reaction Rh(Cp)* + O* → Rh* + cyclo[CH(O)CHCHCHCH]* on Rh(211) by rev-vdW-DF2 (remark: the saddle is only one stage's, and another may be higher; a much lower path may exist; DFT didn't follow the whole path) => rhodium-carbon distance in the activated complex (bond being broken) 2.17 Å, C···O distance in the TS geometry (bond making) 2.02 Å, modulus of the imaginary harmonic frequency of the transition structure on a rigid slab 469 cm^-1, total net Bader charge of the adsorbed species in the TS geometry -0.37 e, zero-point energy correction to the forward activation energy -0.03 eV